Simulation summary

- titanium vanadium carbide (Ti3VC3) in Cmcm: HSE06 formation energy per atom -0.87 eV/atom
- rubidium lithium cadmium fluoride (Rb2LiCdF6) in Fm-3m, -1% (001) biaxial strain: OFR2 DOS within ~0.2 eV of EF 0.735 states/eV per atom